Relaxed structures from a DFT study of N on O's site near the interface of amorphous HfO2 on amorphous InGaZn4O7

They can include metastable forms and reference structures, such as a clean host or a free molecule. Learned potentials proposed many of the starting structures, and made any amorphous part.

A periodic cell (Ga22Hf80In22NO313Zn88, charge -1), relaxed in HSE06:
526
Lattice="11 11 0 -11 11 0 0 0 26.5684" pbc="T T T"
O -6.589 8.624 0.08
O -0.04 18.126 0.546
O 2.988 6.398 0.556
O -0.056 7.112 0.556
O 2.963 17.483 0.617
In 1.472 2.564 0.838
O 6.823 8.992 0.835
In 1.468 13.553 0.838
O -4.218 8.979 0.896
O -1.28 9.501 0.924
O -1.267 20.512 0.891
Zn 0.118 10.833 1.028
Zn 0.16 21.819 1.037
Zn -3.66 7.111 1.104
O 1.917 10.042 1.104
Zn -3.669 18.109 1.081
O -4.833 5.552 1.305
O -4.799 16.521 1.286
Zn -8.135 8.395 1.35
Zn 2.965 8.443 1.384
O -9.121 9.996 1.429
Zn -5.101 12.806 1.422
Zn 5.891 12.818 1.404
O 1.271 4.513 1.474
In 7.996 10.545 1.534
O -5.835 10.99 1.491
O 5.196 10.994 1.466
O 1.296 15.509 1.459
In -3.015 10.518 1.566
Zn 4.403 17.005 1.934
O -0.133 1.61 2.006
Zn 4.462 6.106 1.952
O -0.142 12.599 2.027
Zn -7.679 11.101 2.142
Zn 3.336 11.079 2.072
Zn -0.822 7.909 2.204
O 7.813 12.472 2.239
Zn -0.831 18.93 2.181
O -3.186 12.441 2.274
Zn 5.605 9.146 2.435
Zn -5.458 9.192 2.468
O -8.376 12.9 2.461
O 2.607 12.871 2.45
O -5.597 14.214 2.617
O 5.361 14.248 2.578
Ga -1.702 2.38 2.746
O -2.127 4.136 2.687
Zn -4.107 4.367 2.7
N 4.254 7.89 2.737
O -2.115 15.126 2.703
Zn -4.098 15.374 2.705
O -2.578 7.249 2.789
O -6.756 7.836 2.792
Ga -1.71 13.366 2.773
O -2.576 18.249 2.771
Zn 1.509 5.222 3.224
Zn 1.467 16.191 3.217
O 7.083 9.998 3.539
O -3.957 9.97 3.572
O 3.445 16.466 3.619
Zn 0.981 1.863 3.709
O 3.459 5.447 3.663
O 0.106 6.514 3.689
Zn 0.979 12.851 3.718
In 3.713 14.204 3.738
In -7.277 14.262 3.74
O 0.101 17.507 3.674
O -0.725 9.17 3.943
O -0.73 20.167 3.927
O -7.025 10.566 3.989
O 3.896 10.7 3.982
In -1.983 5.703 4.128
In -1.983 16.711 4.126
O 1.7 3.537 4.44
Ga 3.773 7.234 4.401
Zn -2.797 8.664 4.412
Zn 8.196 8.66 4.379
Zn -5.239 11.238 4.397
Zn 5.736 11.202 4.36
O 1.712 14.543 4.431
O -1.064 1.875 4.48
O -1.067 12.881 4.506
Ga 3.685 18.143 4.48
O -3.949 4.881 4.618
O -3.938 15.888 4.633
O 2.197 19.344 4.612
O 2.193 8.358 4.728
Zn -0.874 10.943 4.738
Zn 10.119 10.943 4.706
Ga 0.408 7.942 4.82
Ga 0.403 18.943 4.791
O -9.727 11.315 5.092
O 1.243 11.333 5.114
O -6.022 13.083 5.051
O 4.983 13.093 5.053
Ga -8.268 10.045 5.173
Ga 2.725 10.075 5.183
Zn -4.68 14.381 5.501
Zn 6.324 14.378 5.507
O -2.771 7.191 5.673
O -5.968 7.426 5.673
O -2.754 18.207 5.663
O 5.001 7.391 5.764
Zn 0.955 4.62 5.928
O -1.036 4.932 5.864
Zn 0.987 15.659 5.932
O -1.009 15.958 5.864
Zn -1.483 3.032 6.088
Zn -4.517 6.156 6.069
O -2.116 10.445 6.131
O 8.913 10.465 6.133
Zn -1.482 14.061 6.095
Zn -4.513 17.157 6.086
O 6.019 10.86 6.345
O -5.001 10.867 6.383
O 2.249 17.022 6.427
O 2.138 5.956 6.568
O -0.015 7.923 6.599
O 0.038 18.933 6.582
Ga 1.174 1.332 6.66
Ga 1.156 12.357 6.675
O 7.732 13.433 6.748
Zn -5.662 9.003 6.772
Zn 5.345 9.004 6.781
Zn -6.353 12.312 6.783
Zn 4.628 12.263 6.764
O -3.267 13.434 6.753
O 0.386 2.939 6.948
O -7.677 9.579 6.88
O 3.4 9.711 6.88
Ga 7.663 11.525 6.945
O 0.396 13.982 6.942
O -5.666 15.521 6.918
O 5.347 15.55 6.912
Ga -3.34 11.525 6.958
In -1.581 6.547 7.322
In -1.572 17.567 7.32
Zn -0.866 9.565 7.379
O -8.167 12.165 7.437
Zn -0.848 20.565 7.363
Zn 3.668 5.283 7.496
O 2.813 12.225 7.456
Zn 3.67 16.276 7.51
Zn 1.888 18.548 7.647
O 0.183 0.224 7.748
Zn 1.788 7.467 7.73
O 0.133 11.258 7.744
O -3.373 5.517 8.023
O -3.388 16.538 8.004
O -4.676 8.343 8.369
O 6.331 8.356 8.386
In -4.436 14.667 8.437
In 6.566 14.659 8.43
Ga -8.352 10.446 8.474
Ga 2.656 10.454 8.475
O -5.76 13.021 8.516
O 5.24 13.015 8.49
Zn 0.644 3.897 8.721
O -0.325 5.59 8.739
Zn 0.633 14.898 8.73
O -0.336 16.587 8.738
O -1.628 8.393 8.781
O 1.474 9.046 8.843
O -3.31 11.258 8.763
O 7.689 11.262 8.753
O -1.621 19.391 8.758
O 3.495 6.878 8.928
O 2.592 15.138 8.949
O 3.501 17.876 8.897
O 1.494 20.032 8.875
O 2.597 4.112 8.974
Zn -7.684 13.332 9.231
Zn 3.314 13.346 9.209
Ga 0.256 0.916 9.461
Zn -6.382 8.352 9.483
Zn 4.616 8.352 9.492
Ga 0.249 11.916 9.465
In -4.275 6.458 9.625
O -6.812 10.247 9.607
O 4.187 10.249 9.62
Zn -5.264 11.53 9.625
Zn 5.733 11.537 9.618
In -4.276 17.463 9.629
O -0.307 2.583 9.817
In -3.31 9.338 9.818
In 7.691 9.346 9.81
O -0.301 13.587 9.827
O -8.951 11.744 9.859
O 2.039 11.731 9.858
O -5.634 15.884 10.06
O 5.355 15.888 10.055
In -0.07 8.946 10.302
In -0.073 19.934 10.287
O -0.885 10.874 10.407
O 10.121 10.866 10.394
Zn -2.744 12.348 10.442
Zn 8.254 12.351 10.435
O -3.627 14.116 10.409
O 7.363 14.116 10.408
In 3.319 5.48 10.484
Ga -0.738 5.928 10.47
In 3.313 16.495 10.479
Ga -0.74 16.924 10.471
O -2.582 6.119 10.893
O -4.94 7.988 10.872
O 6.05 7.982 10.884
O -2.583 17.117 10.892
O 4.069 13.085 11.042
O 0.506 7.131 11.077
O -4.097 10.981 11.104
O 6.899 10.984 11.095
O -6.916 13.072 11.061
O 0.496 18.129 11.09
Zn -5.42 14.331 11.377
Zn 5.569 14.336 11.373
O -2.076 8.869 11.506
In -7.668 10.972 11.544
In 3.328 10.972 11.542
O -2.079 19.867 11.492
Zn -2.583 4.264 11.634
Zn -2.582 15.264 11.642
O -0.585 4.556 11.712
O -0.584 15.555 11.716
Zn -0.235 2.628 11.774
Zn -0.239 13.627 11.784
O 1.595 9.791 11.941
O -9.401 9.804 11.95
O 2.292 4.596 12.101
O 3.71 6.887 12.117
O 2.297 15.602 12.099
O 3.708 17.913 12.083
Zn 2.051 7.94 12.173
Zn 9.42 10.615 12.246
Zn 2.049 18.953 12.171
Zn -1.59 10.617 12.258
O -1.923 12.598 12.308
O 9.079 12.596 12.295
Zn -8.246 13.668 12.408
Zn 2.746 13.667 12.403
Zn -2.702 7.385 12.557
Ga -5.838 7.948 12.585
Ga 5.16 7.943 12.597
O -6.284 9.737 12.595
O 4.709 9.733 12.599
Zn -2.702 18.388 12.557
Zn 6.369 10.782 12.946
O 1.023 1.833 12.971
Zn -4.628 10.786 12.955
O 1.02 12.829 12.977
Zn 0.553 5.445 13.077
Zn 0.551 16.453 13.077
O -5.852 15.008 13.176
O 5.142 15.011 13.177
O -4.461 7.03 13.432
O 6.544 7.027 13.44
O -7.274 11.934 13.471
O 3.725 11.939 13.457
O -2.824 4.098 13.559
Zn 3.487 5.118 13.627
O -2.82 15.099 13.568
Zn 3.476 16.102 13.642
Zn -9.952 10.858 13.697
Zn 1.046 10.857 13.697
O 1.384 7.118 13.788
O -4.456 12.618 13.793
O 6.538 12.618 13.784
O 1.396 18.12 13.786
O -1.451 6.658 13.889
O -0.797 9.972 13.891
Ga -2.727 13.272 13.881
Ga 8.267 13.27 13.864
O -1.446 17.657 13.887
O -0.797 20.969 13.881
Zn -4.512 5.086 13.981
Zn -4.511 16.083 13.989
Zn -0.259 8.119 14.347
O -3.825 9.595 14.294
O 7.173 9.594 14.287
Zn -0.252 19.119 14.342
O 2.958 3.198 14.406
O 2.95 14.194 14.406
O -0.074 4.261 14.635
Zn -6.925 10.263 14.621
Zn 4.074 10.263 14.615
O -0.071 15.264 14.637
O -6.482 8.207 14.733
O 4.519 8.206 14.735
Hf -6.192 13.238 14.685
Hf 4.805 13.237 14.682
O -8.814 9.724 14.903
O 2.186 9.722 14.895
Hf 1.135 2.688 14.978
Hf 1.13 13.685 14.989
O -1.686 12.532 15.199
O 9.303 12.526 15.184
Hf -1.722 5.254 15.35
O 3.106 5.758 15.444
Hf 2.577 7.714 15.426
Hf -2.252 10.326 15.391
Hf 8.745 10.325 15.382
Hf -1.719 16.255 15.352
Hf 2.582 18.712 15.43
Hf -4.485 7.849 15.534
Hf 6.514 7.847 15.537
O 3.102 16.754 15.455
O -3.731 5.895 15.615
O -10.025 11.857 15.595
O 0.982 11.851 15.601
O -3.726 16.894 15.621
O -6.227 11.697 16.03
O 4.77 11.693 16.02
O -5.89 14.774 16.041
O 5.097 14.768 16.044
O -2.522 8.347 16.118
O -2.522 19.345 16.113
O -2.81 3.759 16.231
O 0.65 7.949 16.168
O -2.801 14.76 16.242
O 0.652 18.94 16.163
O -3.463 11.472 16.548
O 7.534 11.464 16.545
O -0.745 9.994 16.635
O -0.743 20.991 16.621
O 1.826 3.311 16.798
O 1.827 14.303 16.808
Hf -9.688 10.277 16.866
Hf 1.313 10.274 16.87
O -5.604 6.579 17.017
O 5.398 6.581 17.015
O -5.12 9.11 17.012
O 5.879 9.11 17.013
Hf 3.384 4.625 17.119
O -1.175 6.028 17.123
Hf 3.382 15.62 17.134
O -1.175 17.024 17.13
O -8.092 8.768 17.197
O 2.904 8.773 17.19
Hf -2.268 13.068 17.246
Hf 8.728 13.068 17.227
Hf -4.402 4.717 17.378
Hf -4.397 15.722 17.379
Hf -0.892 8.034 17.479
Hf -0.892 19.033 17.47
Hf -5.146 11.079 17.672
Hf 5.847 11.077 17.67
O -0.753 3.508 18.046
O -9.054 11.699 18.074
O 1.952 11.69 18.085
O -0.744 14.505 18.064
Hf -6.514 7.932 18.187
Hf 4.478 7.933 18.184
O -0.843 1.03 18.283
O 2.978 6.227 18.299
O -0.835 12.03 18.299
O -3.747 13.885 18.346
O 7.242 13.865 18.329
O 2.987 17.225 18.317
Hf 0.906 2.302 18.501
Hf 0.914 13.292 18.52
O -6.111 15.272 18.491
O 4.888 15.264 18.502
O 0.338 20.391 18.642
O -3.311 5.811 18.735
O 0.338 9.395 18.657
O -3.308 16.829 18.75
O -2.245 8.677 18.917
O -2.244 19.67 18.908
O -6.259 9.883 18.971
O 4.727 9.885 18.966
O -3.484 11.317 19.003
O 7.502 11.3 19.001
O 2.327 3.799 19.184
Hf -1.438 5.098 19.177
O -5.907 12.487 19.2
O 5.08 12.487 19.204
O 2.331 14.797 19.195
Hf -1.43 16.095 19.187
O 0.295 6.854 19.311
O 0.31 17.855 19.318
Hf -1.629 10.609 19.586
Hf 9.364 10.607 19.568
O -5.352 7.431 19.831
O 5.638 7.422 19.817
Hf 1.849 5.677 20.06
Hf -6.809 14.225 20.073
Hf 4.187 14.218 20.089
Hf 1.857 16.675 20.073
Hf -3.326 7.692 20.292
Hf -3.779 12.997 20.334
Hf 7.216 12.993 20.317
Hf -3.33 18.66 20.262
O -2.339 3.636 20.365
Hf 1.076 8.772 20.381
O -2.332 14.64 20.384
Hf 1.081 19.772 20.369
O 0.636 1.993 20.502
O 0.657 12.983 20.522
O 2.765 7.565 20.598
O -8.591 10.307 20.591
O 2.409 10.296 20.627
Hf -6.635 10.973 20.559
Hf 4.364 10.969 20.565
O 2.766 18.565 20.619
O -0.047 4.665 20.707
O -0.033 15.668 20.714
O -1.999 12.135 20.845
O 8.996 12.131 20.831
O -2.004 6.402 20.915
O -1.991 17.398 20.914
O -0.113 21.34 21.042
O -0.111 10.341 21.067
O -5.106 14.421 21.095
O 5.9 14.421 21.094
O 3.554 4.97 21.172
O -7.658 12.668 21.173
O 3.348 12.657 21.209
O 3.556 15.967 21.191
O -2.637 9.522 21.283
O 8.368 9.515 21.271
O -4.829 11.518 21.421
O 6.173 11.523 21.411
Hf -0.975 2.744 21.557
Hf -0.955 13.739 21.56
Hf -6.295 7.395 21.667
Hf 4.703 7.388 21.659
Hf -9.412 11.731 21.842
O -6.262 9.447 21.887
O 4.757 9.439 21.877
Hf 1.595 11.71 21.891
O -0.021 18.977 22.05
O -4.27 7.983 22.15
O -0.035 7.985 22.061
O 6.742 7.96 22.121
O 1.403 5.937 22.277
O 1.409 16.932 22.308
Hf -0.772 5.9 22.451
Hf -0.774 16.899 22.457
O -5.253 5.895 22.629
O 5.739 5.887 22.617
O -3.17 13.534 22.648
O 7.856 13.548 22.634
Hf -4.366 10.035 22.695
Hf 6.667 10.019 22.654
O -0.155 1.153 22.936
O 1.708 3.206 22.914
Hf -1.067 9.874 22.886
O -0.167 12.162 22.941
O 1.73 14.215 22.939
Hf -1.065 20.865 22.855
O -9.419 9.732 23.022
Hf -4.469 15.076 22.961
Hf 6.542 15.082 22.953
Hf 2.916 4.639 23.102
O 1.574 9.732 23.082
Hf 2.933 15.652 23.129
O -0.697 3.956 23.182
O -0.692 14.953 23.182
O 3.578 7.327 23.345
O -2.718 5.504 23.418
O -2.716 16.494 23.413
O 3.579 18.32 23.352
Hf 1.547 7.7 23.465
O -2.696 10.897 23.543
O 8.321 10.896 23.524
Hf 1.549 18.703 23.458
O -6.392 14.486 23.612
O 4.623 14.5 23.61
O -2.149 8.287 23.789
O -8.622 11.982 23.781
O 2.326 11.978 23.847
O -2.116 19.262 23.763
Hf -3.868 7.09 24.092
Hf -3.865 18.09 24.08
O -5.26 11.608 24.226
O 5.753 11.641 24.215
O 6.18 8.942 24.437
Hf 0.535 2.469 24.489
O -0.057 6.728 24.461
O -4.913 8.907 24.478
Hf 0.541 13.456 24.494
O -0.025 17.731 24.478
Hf -3.244 12.512 24.63
Hf 7.765 12.513 24.607
O 2.407 5.683 24.764
O -0.252 9.719 24.813
Hf -6.932 12.89 24.849
Hf 4.063 12.899 24.84
O 2.457 16.702 24.823
O -0.225 20.701 24.772
Zn -1.849 4.15 24.88
O -3.82 14.58 24.941
O 7.19 14.587 24.937
Zn -1.857 15.145 24.872
Hf -9.157 10.441 25.013
O -1.451 2.12 25.084
Hf 1.857 10.412 25.14
O -1.463 13.119 25.09
O -5.386 6.13 25.236
O 5.627 6.124 25.216
O 2.098 8.356 25.297
O 2.149 19.418 25.275
Hf 3.905 7.114 25.433
Hf -7.076 7.164 25.438
O 2.405 2.926 25.571
O 2.406 13.948 25.579
Hf -1.14 19.11 25.645
O 0.007 4.112 25.728
Hf -1.138 8.101 25.652
O -7.322 11.034 25.746
O 3.715 11.061 25.735
O -0.008 15.119 25.726
O -2.806 7.01 25.908
O -2.79 18 25.89
O 0.829 0.913 26.043
Hf -5.422 10.197 26.035
Hf 5.609 10.205 25.995
O 0.798 11.947 26.053
Zn -5.075 15.405 26.247
Zn 5.922 15.413 26.239
O -3.695 11.384 26.293
O 7.332 11.403 26.266
Hf 1.109 5.666 26.388
O -5.882 13.608 26.366
O 5.108 13.633 26.358
Hf 1.094 16.657 26.376
O 4.421 8.636 26.516
